Computed values

| compound | case | functional | remark | binding energy of occupied level 2 (counted from the highest, with levels of like energy grouped) [eV] | binding energy of occupied level 3 (counted from the highest, with levels of like energy grouped) [eV] | binding energy of occupied level 4 (counted from the highest, with levels of like energy grouped) [eV] | binding energy of occupied level 5 (counted from the highest, with levels of like energy grouped) [eV] | binding energy of occupied level 6 (counted from the highest, with levels of like energy grouped) [eV] | binding energy of occupied level 7 (counted from the highest, with levels of like energy grouped) [eV] |
|---|---|---|---|---|---|---|---|---|---|
| gaseous InFBr2 | name: dibromofluoroindium | G0W0@ωB97X-D3(BJ)//ωB97X-D3(BJ) | not checked against measurements | 11.5 | 11.8 | 12.3 | 13.5 | 14.0 | 14.1 |